FePtPd2Ni12 (space group Pmm2); PBEsol; electronic density of states near the Fermi level (within about 0.4 eV): 1.412 states/eV per atom; spin polarization ratio near the Fermi energy: -61.67 %; largest local magnetic moment (spin contribution): 2.873 Bohr magnetons
(110)-oriented ZrRhAs surface (space group F-43m), 10.7 Å thick film; HSE06; calculated band gap: 0.47 eV
HfV6P4 (space group P-6m2), neutral P vacancy (6-fold site), 33-atom cell; r2SCAN; average nearest-neighbor outward relaxation at the defect site: -0.006 Å; greatest distance moved by any host atom: 0.161 Å
Ti2Ni4CdGa (space group P4/mmm); SG4; electronic density of states near the Fermi level (within about 0.4 eV): 0.981 states/eV per atom
TaMo2C (space group P63/mmc); PBEsol (remark: without LO-TO splitting); top zone-centre optical mode: 677 cm^-1
Sc6Sn2O, (0001) film, about 10 Å thick (on the ordered crystal's own axes), with Ga for the outermost Sc; r2SCAN; WF: 3.89 eV
ScAlTa2O8 (space group Cmmm); HSE06; volume: 11.0 Å3/atom
BaMgZn2Al2 (space group P-3m1), v_{Mg}[0], 24-atom supercell, referenced to the pure elements; SevenNet-0 (machine-learned potential); formation energy: 0.88 eV